[PBEsol ΔSCF on r2SCAN+rVV10 geometries] hydroxylated α-Al2O3(0001), with 15.3 bridging OH per nm², N atom (in a molecule with no bond to the surface; bonded to 2 H and C; accepting an H bond from O) of intact adsorbed aniline, coverage 0.73 per nm² (remark: not checked against measurements): N 1s core-level shift (CLS) referenced to N bonded to 2 H and C in a free aniline molecule = -0.53 eV
[rev-vdW-DF2] Si(100)-(2×1), with one H on each dimer atom, band of the C-C stretch of CH bonded to two C and Ru (mixed with the skeletal bend at Ru bonded to five C and three Si; the lower in wavenumber of 2 such; one mode per cell) at the reacting site after the step Si-H* + RuCp2 → Si-Ru(C5H5)* + CpH, 1.2 nm² cell (remark: not checked against measurements; the product may have lower forms): IR band intensity per simulation cell (electric field along the surface normal) = 2.7 km/mol
[r2SCAN with HSE06 band edges] periclase (magnesium monoxide), Asᵢ center (remark: a lower state may be missing; a charge may not be stable; an unsure finite-size correction; the carriers may be the host's own; the host's gap may be too narrow; the guest may have taken a host atom's site): (5+/3+) thermodynamic transition level above the valence band edge = 0.04 eV, (5+/3+) thermodynamic transition level below the conduction band edge = 6.50 eV
[rev-vdW-DF2] sublimation 1/2 Ti2(C6H15NSi)2(NMe2)4(s) → TiC10H27N3Si(g) (C6H15NSi has SMILES CC(C)(C)[Si](C)(C)[N-2]), crystalline molecular solid, P21/c symmetry, primitive-cell Z = 2 (remark: this method missed its lab check on differences between like compounds; this functional's sublimation energies depend on the pseudopotentials): static energy of sublimation ΔE_sub, phonons and molecular vibrations excluded = 289.9 kJ/mol, subl. enthalpy (298 K) = 285.9 kJ/mol
[HSE06 ΔSCF on r2SCAN+rVV10 geometries] a-InGaZnO₄ (6.9 OH/nm²), C atom (in C10H31N5Ta; bonded to 3 H and N; one of 10 alike) of reacted Ta(NMe2)5 (turned into C10H31N5Ta (with H from the slab, on Ga and O)), 0.86 nm⁻² coverage (remark: not checked against measurements; one small patch, and a learned potential made the glass; the surface is metastable, as it has a lower form; other products may be lower): core-level C 1s binding-energy shift (relative to C bonded to 3 H and N in gaseous Ta(NMe2)5) = 0.08 eV
[hybrid DFT (HSE06)] tetragonal perovskite barium metatitanate, La_Ti center (remark: the perfect host is probably unstable at 0 K; a further charge may be stable; not checked against measurements): q_max (stable charge states) = 0.00 e, q_min (lowest stable charge state) = -1 e
[harmonic transition-state theory on rev-vdW-DF2] transfer of the trimethylenemethane ligand from adsorbed Ru(tmm)(CO) to the Ru(101̄1) surface to leave adsorbed Ru(CO), tmm: trimethylenemethane (remark: this method missed its lab check on barriers; no saddle was found on the path): log10 of the forward rate coefficient in s⁻¹ at 200 °C = 7.0, log10 of the forward rate coefficient in s⁻¹ at 300 °C = 8.2, log10 of the forward rate coefficient in s⁻¹ at 400 °C = 9.1, lg(k_rev/s⁻¹) at 300 °C, site-normalised, unit coverages = 7.0
[r2SCAN+rVV10] germanium (100)-(2×1) with a single chlorine on each dimer atom, etch step H(g) → H (on its neighbour Ge), with the surface's Ge-Ge parted (the first reaction of H• near the Ge-Ge back bond of (*Ge)2GeCl2; once the site has reacted with 1 Cl2), surface unit cell of 1.28 nm² (remark: includes the strain of a crowded layer): zero-point correction to the adsorption energy before reaction = 0.03 eV, ZPE(product) − ZPE(separated reactants) = 0.18 eV
[DFT (r2SCAN)] one added water molecule (whole or as two hydroxyls) in amorphous In-Ga oxide (In:Ga = 1:2), at a site beside a void where it rests at charge 0 as two hydroxyls, with O bonded to Ga at 1.85 Å, Ga at 1.87 Å, and O bonded to In at 2.18 Å, In at 2.22 Å, Ga at 2.25 Å (remark: a learned potential made the glass; not checked against measurements, and a related check on crystals missed; one site in one model): energy of the hydroxyl pair with respect to the undissociated molecule = -0.51 eV
[harmonic transition-state theory on r2SCAN+rVV10//rev-vdW-DF2] dissociation of adsorbed SiH₂ into adsorbed SiH and an adsorbed H atom on Ni-terminated δ-Ni₂Si(100) (axes b < a < c) (remark: the same calculation in rev-vdW-DF2 missed its lab check on barriers; the surface itself rearranges): log10 of the forward rate coefficient in s⁻¹ at 200 °C = 9.5, log10 of the forward rate coefficient in s⁻¹ at 300 °C = 10.2, log10 of the forward rate coefficient in s⁻¹ at 400 °C = 10.7, lg(k_rev/s⁻¹) at 300 °C, site-normalised, unit coverages = 10.1
[RPBE] fcc elemental rhodium, diffusion of rhodium-site tin via rhodium vacancies, path: the lowest for long-range travel: barrier height for migration = 1.89 eV
[LAK ΔSCF on r2SCAN geometries] a-InGaZnO (In:Ga:Zn = 5:1:3), In atom (neighbours O at 2.06, 2.09, 2.12, 2.19 and 2.32 Å; nearest metal In at 3.06 Å; 2.27 Å from the defect) at an O vacancy (charge +2; the missing O was bonded to 3 In; nearest metals In at 2.3 Å, In at 2.6 Å, In at 2.6 Å, Zn at 2.9 Å and In at 2.9 Å) (remark: not checked against measurements; a learned potential made the glass; without the cell's charged background, about 0.2 eV higher per unit of positive charge): XPS chemical shift ΔE_b of the In 3d level relative to its mean in the defect-free film = 0.16 eV
[a collision-limit estimate on ωB97M-V//PBE0-D3(BJ)] gas-phase reaction SiCl3(dmae) → SiCl3 + dmae, dmae: 2-dimethylaminoethoxo (remark: not checked against measurements): log10(k∞,max/s⁻¹) at 200 °C = -34.4, log10(k∞,max/s⁻¹) at 300 °C = -24.8, log10(k∞,max/s⁻¹) at 400 °C = -18.0
[optB88-vdW//r2SCAN+rVV10] amorphous HfO2 with 6.7 OH per nm², reaction O-H* + RuCpEt(CO)2 → O-RuEt(CO)2* + CpH (RuCpEt(CO)2 = dicarbonyl(cyclopentadienyl)(ethyl)ruthenium), 1.19 nm² cell (remark: not checked against measurements; one patch of a glass that a learned potential made): reaction energy from the separated reactants to the adsorbed products = -0.48 eV, ΔE, separated reactants → separated products = 0.22 eV, overall reaction energy, separated reactants to separated products (annealed surface) = -0.03 eV, product desorption energy = 0.69 eV
[DFT (r2SCAN)] C on the Si site at the coincidence interface between B20 CoSi(001) and N-terminated TiN(111), 1.15 nm² of interface per solute atom, surface cell ratio 6:15, relative rotation 0°, residual TiN strain 1.5% / -2.4% (remark: this method missed its lab check; an idealized interface, with no sites tried inside the TiN; may not be fully relaxed; the host has moments that may be an artifact; the interface was relaxed in a higher electronic state): solute-induced change in the work of separation per solute atom in the Rice-Wang model, solute on the CoSi side after fracture (negative = embrittling) = 0.66 eV, change in work of separation per unit area, solute on the CoSi fracture surface = 0.09 J/m^2
[optB88-vdW//rev-vdW-DF2] SiH₂N(CH₃)₂(ads) on TiSi₂(021) (C49 structure, Si termination, a < c < b) (remark: the same calculation in rev-vdW-DF2 missed its lab check): E_form using CH₄, NH₃, SiH₄ and H₂ gases as references = 0.47 eV
[ωB97M-V//r2SCAN+rVV10] MoO₂Cl₂ on the wurtzite ZnO(101̄0) facet, hydroxylated with 3.0 terminal and 3.0 bridging OH per nm² and carrying 3.0 H₂O per nm², undissociated, 0.75 molecules/nm² (remark: not checked against measurements; at best metastable, as a reacted form is lower in r2SCAN+rVV10; a bond of the surface opens): binding energy to the surface (negative if bound) = -1.31 eV
[HSE06-D3//r2SCAN+rVV10] HBr on a fluorinated β-Ga₂O₃(010) slab with 2.9 terminal and 8.7 bridging F per square nanometre, coverage 0.73 per nm², reacted: split into Br (on Ga) and H (on F), 1 Br-H bond opened (remark: not checked against measurements; the surface is metastable, as it has a lower form; other products may be lower): ΔE_ads, reactive, from the gas phase (exothermic < 0) = -1.01 eV
[one-shot HSE06 on r2SCAN+rVV10 orbitals and geometries] a free-standing (101) film of 6 cation layers cut from rutile (P42/mnm) GeO2, 2×1 cell, with 1 NH3 taken up on each face per 46 Å² cell (remark: not checked against measurements; sensitive to the arrangement of H; the k-mesh can miss a band edge): χ (bulk CBM, two-surface average) = 3.29 eV
[RPBE on rescaled PBEsol geometries] hexagonal cobalt metal (Co) (space group P6₃/mmc), free-standing (0001) slab, 0.4 nm thick,, 2-monolayer film, J ∥ [112̄0], 300 K (remark: not checked against measurements): ballistic electrical conductance per unit width with a rigid -0.2 eV shift of the Fermi level = 6.48 G₀/nm, ballistic electrical conductance per unit width with a rigid -0.1 eV shift of the Fermi level = 6.89 G₀/nm, ballistic electrical conductance per unit width with a rigid +0.1 eV shift of the Fermi level = 6.24 G₀/nm, ballistic electrical conductance per unit width with a rigid +0.2 eV shift of the Fermi level = 5.98 G₀/nm
[HSE06 ΔSCF on r2SCAN+rVV10 geometries] a-SiO₂ (4.1 OH/nm²), C atom (in a molecule with no bond to the surface; bonded to 2 H and 2 C; one of 2 alike) of intact adsorbed BuOH, 0.69 nm⁻² coverage (remark: its lab check passed, but had no case like this; one small patch, and a learned potential made the glass; the surface is metastable, as it has a lower form): C 1s core-level binding energy (CLBE, from the surface's pre-adsorption vacuum level, aligned to one measured peak) = 289.72 eV
[rev-vdW-DF2 with spin-orbit coupling] parallel-aligned InSe homobilayer with AbbA-BccB stacking order, biaxially strained by +4%, stacking written from the bottom layer up, anion sites capitalized (remark: not checked against measurements): ⟨φ⟩_top − ⟨φ⟩_bottom (layer averages of the electrostatic potential at the atoms) = 20.0 mV
[RPBE at r2SCAN's lattice] β-Si3N4 (space group P63/m), Mg on Si's site, charge 0, Cs symmetry: average distance between the defect Mg atom and 4 neighboring N atoms = 1.941 Å
[r2SCAN-D4//ωB97X-D3(BJ)] gaseous IrH2Cl3 (remark: a species has a lower, rearranged form; strong spin-orbit coupling is left out): ΔE(singlet → triplet) = 7.2 kJ/mol
[HSE06-D3(BJ)//r2SCAN+rVV10] fluorinated anatase TiO2(101), with 10.3 F per nm², ligand transfer F* + SiCl2(CH3)2 → Cl* + SiFCl(CH3)2, which hands Cl to a top Ti atom (originally bonded to 4 O and 2 F), 1.16 nm² cell (remark: not checked against measurements; includes a rearrangement after desorption): desorption energy (E_des) of the gas-phase product = -0.39 eV
[ωB97M-V//ωB97X-D3(BJ)] gas-phase dissociative electron attachment e⁻ + SiCl2(NMe2) → SiCl2⁻ + NMe2 (remark: not checked against measurements): minimum energy thermochemically required for the reaction at 0 K = 1.03 eV
[PBE0-D3(BJ)] gas-phase reaction Ni(vtms)(CO)3 → Ni(CO)3 + SiMe3(vinyl), vtms: vinyltrimethylsilane: closest Ni···C distance to the leaving ligand in the undissociated reactant = 2.129 Å, longest Ni-C bond length to the leaving ligand in the reactant = 2.147 Å, overall Wiberg-Mayer bond order between the leaving ligand and the rest of the complex = 0.48, net Bader charge on the leaving group in the reactant = -0.01 e, unrelaxed electronic dissociation energy = 144 kJ/mol
[DFT (r2SCAN)] a-InGaZnO (In:Ga:Zn = 5:1:6), O atom (bonded to 2 In and 2 Zn; 3.21 Å from the defect) at interstitial H (charge +1; as a hydroxyl; nearest metals Zn at 2.6 Å, In at 2.7 Å, In at 2.7 Å, In at 2.9 Å and Zn at 2.9 Å) (remark: such values missed their lab check; a learned potential made the glass): oxygen-17 quadrupolar coupling C_Q = -2.81 MHz, EFG asymmetry parameter η = 0.82
[rev-vdW-DF2] interstitial fluorine just below the tungsten (110) surface, weakest-bound F at 5.3 atoms/nm² (3/cell), most stable subsurface site at depth ≤ 2.15 Å, others still adsorbed: largest atomic displacement in the host lattice caused by all the cell's fluorine atoms together = 0.67 Å, elastic energy stored in the cell's host lattice by all its fluorine atoms = 3.19 eV
[r2SCAN+rVV10] short-circuited LaNiO₃/KNbO₃/LaNiO₃ (001) capacitor with a tetragonal P4mm film and LaO-terminated electrodes, 17 cation planes thick, ending in NbO2, cubic perovskite LaNiO3 strained to fit the film, abrupt single-domain model, planes counted from the interface that the polarization points away from (remark: not checked against measurements): mean net Bader charge on the cations of cation layer 1 = 2.80 e, mean net Bader charge on the cations of cation layer 2 = 0.83 e, mean net Bader charge on the cations of cation layer 3 = 2.85 e, mean net Bader charge on the cations of cation layer 4 = 0.83 e, mean net Bader charge on the cations of cation layer 5 = 2.85 e, mean net Bader charge on the cations of cation layer 6 = 0.83 e
[CCSD(T)//ωB97X-D3(BJ)] gas-phase dissociation SnMe3(vinyl) → SnMe2(vinyl) + CH3 (remark: not checked against measurements): bond dissociation energy at 0 K = 2.99 eV
[optB88-vdW//rev-vdW-DF2] the reaction SiI2N(C(CH3)(NCH3))(CH3)* → Me-amd* + SiI2* on Ru/Si-terminated CsCl-type RuSi(110), Me-amd: N,N'-dimethylacetamidinate (remark: not checked against measurements): reaction energy for separately adsorbed reactants and products = 0.48 eV